We ran HSE06 ΔSCF on r²SCAN+rVV10 geometries on an F atom (in F5W; bonded to W; F-W 1.89 Å; one of 4 alike) of the adsorbed product of the step WF6 → WF5* + F* on bare GaAs(110) surface (coverage 0.74 per nm²) (remark: its lab check passed, but had no case like this; the product may have lower forms; less sure, as electrons probably drifted into a level that the hole pulls down) and found that its F 1s BE (vs. E_vac of the adsorbate-free surface, one-point calibration to experiment) is 690.20 eV.